{"formula": "amorphous In-Ga-Zn-O (In:Ga:Zn = 2:3:1)", "case": "O atom (bonded to 2 In and 1 Ga; to 3 In and 1 Ga without the defect; 3.18 Å from the defect) at interstitial H (charge -1; as a hydroxyl; nearest metals In at 2.6 Å, In at 2.7 Å, In at 2.7 Å, In at 2.8 Å and In at 2.9 Å)", "xc": "r²SCAN", "remark": "such values missed their lab check; a learned potential made the glass; it may ionize in a larger cell; metals trap two of the electrons, and in HSE06 such forms are almost never as stable as charge +1; includes a lasting rearrangement of the glass; the sign means little, as η is near 1", "quadrupole coupling C_Q of ¹⁷O [MHz]": 4.77, "field-gradient asymmetry η": 0.92}
{"formula": "Pd4 cluster on defective freestanding 1L-MoS2, with 1 of every 16 top-face S atoms missing", "case": "most favorable adsorption geometry found, cluster unreacted with the surface", "xc": "HSE06+D3(BJ)//r²SCAN+rVV10", "remark": "the same calculation in r2SCAN+rVV10 missed its lab check; each separated part has a vacancy of its own; the flat form isn't level", "binding energy per atom against isolated adatoms (positive if bound) [eV]": -1.34, "energy to split into adsorbed clusters of 2 and 2 atoms [eV]": -1.43}
{"formula": "polar orthorhombic (Pca21) HfO2 with Y on 6.25% of the cation sites and Nb on 6.25% of the cation sites", "case": "(001) film at +2% biaxial strain, one quasi-random Hf28Y2Nb2O64 cell, uniform polarization reversal with the polar and spacer layers swapping roles", "xc": "r²SCAN+rVV10", "remark": "not checked against measurements; the path passes a structure below both polar states", "switching barrier [meV per formula unit]": 12.9}
{"formula": "added Mo atom in a-Al2SiO5", "case": "εF = Eg/2, referenced to the VBM", "xc": "DD-PBE0 on r²SCAN geometries", "remark": "not checked against measurements; a learned potential made the glass; a higher charge may be more stable", "most stable charge state [e]": 2}
{"formula": "S impurity at the fcc Ir Σ9 (114)[1-10] symmetric tilt GB", "case": "interstitially segregated, 0.8 solute atoms per square nanometre", "xc": "r²SCAN + Landauer transport", "remark": "this method missed its lab check on pure metals' clean boundaries; a lower structure may exist; may not be converged", "specific resistance added to the clean boundary's [fΩ m²]": 0.031, "specific resistance [fΩ m²]": 0.581, "mean electron reflection probability [%]": 54.3, "Landauer conductance per area [×10¹⁵ S/m²]": 0.9345}
{"formula": "SiH3SiH2* → SiH3* + SiH2* on the Si-terminated HfSi(210) surface (b < c < a)", "xc": "RPBE//rev-vdW-DF2", "remark": "an adsorbate has partly split", "activation barrier from the adsorbed reactant [eV]": 0.77}
{"formula": "lone Fe adatom at a step of Rh(100) whose edge runs along a close-packed row", "xc": "transition-state theory on PBEsol", "remark": "the same calculation in r2SCAN+rVV10 missed its lab check on barriers", "rate per path of hopping along the step's foot (25 °C) [s⁻¹]": 3.0, "rate per path of hopping along the step's foot (100 °C) [s⁻¹]": 910, "rate per path of hopping along the step's foot (250 °C) [s⁻¹]": 610000, "rate per path of hopping along the step's foot (400 °C) [s⁻¹]": 2.2e+07}
{"formula": "amorphous oxide of In and Ga in the atomic ratio 2:1", "case": "O atom (bonded to 4 In; 2.77 Å from the defect) at interstitial H (charge -1; as H on metal; nearest metals In at 1.8 Å, In at 1.8 Å, Ga at 3.0 Å, Ga at 3.1 Å and In at 3.3 Å)", "xc": "r²SCAN", "remark": "such values missed their lab check; a learned potential made the glass; usually not the lowest form at this charge", "quadrupole coupling C_Q of ¹⁷O [MHz]": 3.12, "field-gradient asymmetry η": 0.23}
{"formula": "amorphous InGaZnO4 (cooled at 3 K/ps)", "case": "Ga atom (bonded to 4 O; 3.35 Å from the defect) at an O vacancy with one H 2.1 Å away (charge -1; as H on metal; the missing O was bonded to 2 In, 1 Ga and 1 Zn; the metals nearest to the vacant site are In at 1.3 Å, In at 2.1 Å, Ga at 2.3 Å, Zn at 2.7 Å and Ga at 3.4 Å)", "xc": "r²SCAN", "remark": "not checked against measurements; a learned potential made the glass; metals trap two of the electrons, and in HSE06 such forms are almost never as stable as charge +1; without the cell's charged background, about 0.2 eV higher per unit of positive charge; with the core hole its sign may differ", "initial-state Ga 1s binding-energy shift (relative to its element's mean in the defect-free film) [eV]": 0.24, "initial-state Ga 1s binding-energy shift (relative to the same atom without the defect) [eV]": 0.24}
{"formula": "amorphous oxide of In and Ga in the atomic ratio 1:5", "case": "O atom (neighbours Ga at 1.80 Å (which has 4 O), Ga at 1.90 Å (5 O), Ga at 2.10 Å (5 O)), melt-quench model no. 4, without defects, 1 eV smearing, energy calibration from the experimental ZnO peak position", "xc": "r²SCAN with a full core hole", "remark": "not checked against measurements; a learned potential made the glass", "peak cross-section of the O K-edge absorption (1st of 2 peaks) [Mb]": 0.96, "peak cross-section of the O K-edge absorption (2nd of 2 peaks) [Mb]": 1.12}
{"formula": "bare Si(001)-2×1", "case": "band of the symmetric Si-Cl stretch of Cl bonded to Si (mixed with the motion of the slab's own bonds; Ge-Si stretch of Si bonded to three Cl and Ge; the lower in wavenumber of 2 such; one mode per cell) at the reacting site after the step SiHCl3(g) → SiCl3* + H* (at the two atoms of one dimer (bare Si and bare Ge)), cell area 2.4 nm²", "xc": "GGA-PBEsol", "remark": "the product may have lower forms", "mean length of the stretching bonds [Å]": 2.054}
{"formula": "polar o-phase (Pca21) HfO2 (011) film with 8 layers of metal ions and vacuum on both sides", "case": "bulk P along [001], NH3 surface density of 3 per 37 Å² on each of the two faces", "xc": "r²SCAN+rVV10", "remark": "not checked against measurements; includes the effect of the field from its faces' net charge; the bare film is only metastable; it may have no barrier to the lower form; only metastable", "energy change from the bare film (per NH3 taken up, negative if favorable) [eV]": -1.200}
{"formula": "Ru(0001)-p(2×2)-O (θ = 1/4, hcp sites)", "case": "C atom (bonded to H, 2 C and Mo, and to Ru of the surface) of intact adsorbed Mo(C6H6)2, surface coverage 0.99 nm⁻²", "xc": "r²SCAN ΔSCF on r²SCAN+rVV10 geometries", "remark": "not checked against measurements; partly dissociated, with a bond stretched by over 18%; at best metastable, as a reacted form is lower; a bond of the surface opens", "core-level C 1s binding-energy shift (relative to C bonded to H, 2 C and Mo in gaseous Mo(C6H6)2, after adding the adsorbate-free surface's work function) [eV]": -0.26, "initial-state part of the C 1s shift (relative to C bonded to H, 2 C and Mo in gaseous Mo(C6H6)2, after adding the adsorbate-free surface's work function) [eV]": 2.17, "final-state (screening) part of the C 1s shift (relative to C bonded to H, 2 C and Mo in gaseous Mo(C6H6)2, after adding the adsorbate-free surface's work function) [eV]": -2.43}
{"formula": "bare (110)-oriented copper surface", "case": "Si atom (in SiH3; bonded to 3 H, and to 5 Cu of the surface) of the adsorbed product of the step SiH4 → SiH3* + H*, surface coverage 0.93 nm⁻²", "xc": "r²SCAN ΔSCF on r²SCAN+rVV10 geometries", "remark": "not checked against measurements; the product may have lower forms", "core-level Si 2p3/2 binding-energy shift (relative to Si bonded to 4 H in gaseous SiH4, after adding the adsorbate-free surface's work function) [eV]": -2.59, "initial-state part of the Si 2p3/2 shift (relative to Si bonded to 4 H in gaseous SiH4, after adding the adsorbate-free surface's work function) [eV]": 1.12, "final-state (screening) part of the Si 2p3/2 shift (relative to Si bonded to 4 H in gaseous SiH4, after adding the adsorbate-free surface's work function) [eV]": -3.71}
{"formula": "α-cristobalite SiO2(101) surface with a single-silanol density of 4.9 nm⁻²", "case": "reaction O-Mn(C5H5)* + H2O + H2O → O-Mn(OH)* + CpH + H2O (co-reactant's ligand exchange; following O-H* + MnCp2 → O-Mn(C5H5)* + CpH; the grafted Mn is bonded to one O and one OH of the surface), 1.63 nm² surface cell", "xc": "rev-vdW-DF2//r²SCAN+rVV10", "remark": "not checked against measurements; a second program differs on some of this step's energies; the reference surface isn't in its lowest form; the reference surface relaxed to a lower form", "reaction energy (from the separated reactants to the separated products) [eV]": 0.07, "reaction energy (from the separated reactants to the adsorbed products, before desorption) [eV]": -1.03, "desorption energy of both gaseous products [eV]": 1.10}
{"formula": "OH⁻-induced rupture of the Si–C bond of SiF3-CH2CH2SiH3 (a molecular model of SiC or SiCO) in aqueous media", "case": "microsolvated by 3 extra waters, 1 mol/L etchant, associative route", "xc": "r²SCAN-D4/SMD//B3LYP-D4", "remark": "this method missed its lab check; the change with temperature is unreliable", "log10 of the Eyring rate per bond in s⁻¹ (80 °C, 1 mol/L of etchant)": -5.9}
{"formula": "aqueous conversion of [Cr(C2H5O7P2)(OH)(H2O)3]⁻ (octahedral, quartet, ligand bound by 2 phosphoryl O, protonated at alcohol O and phosphoryl O) to [Cr(C2H4O7P2)(H2O)3]⁻ (octahedral, quartet, ligand bound by 1 alcohol O and 2 phosphoryl O, protonated at phosphoryl O)", "case": "balanced by liquid water; ligand, in any protonation state: 1-hydroxyethane-1,1-diphosphonate", "xc": "ωB97M-V/SMD//B3LYP-D4 with no outer waters", "remark": "not checked against measurements", "standard Gibbs energy change at 25 °C [kJ/mol]": 3.8}
{"formula": "AlCl3 adsorbed on Al-terminated γ-TiAl(110) precovered with 3.7 CH3CH(CH3)O per nm²", "case": "surface cell area 1.37 nm²", "xc": "RPBE//rev-vdW-DF2", "remark": "the same calculation in rev-vdW-DF2 missed its lab check on clean surfaces; the layer rearranges into a higher form than its reference, and a lower one may exist; an adsorbed state may be short-lived; the search may have missed a lower arrangement of the layer", "adsorption energy (negative if bound) [eV]": 0.31, "change in adsorption energy from the clean surface (positive if weaker) [eV]": 1.53}
{"formula": "wurtzite AlN", "sg": "P63mc", "case": "Ca on Al's site next to O on N's site, in its lowest form at each charge", "xc": "r²SCAN", "remark": "not checked against measurements", "relaxation volume (charge +1, Fermi level at the valence band top) [Å³]": 10.5, "relaxation volume (charge +1, Fermi level at the conduction band bottom) [Å³]": 17.2, "slope of the formation energy with tensile biaxial strain in the (001) plane (charge +1, Fermi level at the valence band top) [meV/%]": -154, "slope of the formation energy with tensile strain under uniaxial stress along [100] (charge +1, Fermi level at the valence band top, minimum over orientations) [meV/%]": -66, "slope of the formation energy with tensile strain under uniaxial stress along [100] (charge +1, Fermi level at the valence band top, maximum over orientations) [meV/%]": -35}
{"formula": "non-crystalline Na2Si2O5", "case": "reaction Na-O + NH3 → Na-NH2 + H-O of one molecule with one Na-O bond, for the bond with the lowest-lying transition state identified", "xc": "PBE0-D3(BJ) on r²SCAN+rVV10 geometries", "remark": "barely checked against measurements; a learned potential made the glass; probably about 0.2 eV too low, to judge by coupled cluster on molecules; the search is unsure in glasses with a metal", "activation barrier (from the molecule's lowest state beside the bond) [eV]": 1.03}
{"formula": "amorphous In-Ga-Zn oxide (In:Ga:Zn = 5:1:3)", "case": "O atom (bonded to 1 In, 1 Ga and 1 Zn; 2.66 Å from the defect) at interstitial H (charge -1; as H on metal; nearest metals Zn at 1.7 Å, In at 1.9 Å, Zn at 2.5 Å, Ga at 2.9 Å and In at 3.2 Å)", "xc": "LAK on r²SCAN geometries", "remark": "such values missed their lab check; a learned potential made the glass; usually not the lowest form at this charge", "quadrupole coupling C_Q of ¹⁷O [MHz]": 4.74}
{"formula": "amorphous oxide of In and Ga in the atomic ratio 1:1", "case": "O atom (neighbours Ga at 1.80 Å (which has 4 O), In at 2.07 Å (6 O), In at 2.20 Å (4 O); 2.87 Å from the defect) at an O vacancy with one H 2.6 Å away (charge -1; as H on metal; the missing O was bonded to 2 In and 1 Ga; the metals nearest to the vacant site are Ga at 1.6 Å, In at 1.9 Å, In at 2.0 Å, Ga at 3.6 Å and In at 3.7 Å)", "xc": "LAK on r²SCAN geometries", "remark": "such values missed their lab check; a learned potential made the glass; metals trap two of the electrons, and in HSE06 such forms are almost never as stable as charge +1", "quadrupole coupling C_Q of ¹⁷O [MHz]": 4.84, "field-gradient asymmetry η": 0.73}
{"formula": "saddle point for the gas-phase SiCl4 + PH3 → PH2SiCl3 + HCl protonolysis reaction", "case": "on the singlet potential energy surface", "xc": "ωB97X-D3(BJ)", "Si-Cl distance (breaking bond) [Å]": 3.12, "Si-Cl Mayer bond order (breaking bond)": 0.18, "H-P distance (breaking bond) [Å]": 1.48, "H-P Mayer bond order (breaking bond)": 0.72, "Si-P distance (forming bond) [Å]": 2.24, "Si-P Mayer bond order (forming bond)": 0.92}
{"formula": "amorphous oxide of In and Zn in the atomic ratio 2:1", "case": "O atom (bonded to 3 In and 1 Zn at 1.93 to 2.20 Å), sample 5, generated by quenching, no defect introduced", "xc": "HSE06 on r²SCAN geometries", "remark": "such values missed their lab check; a learned potential made the glass", "quadrupole coupling C_Q of ¹⁷O [MHz]": 0.79}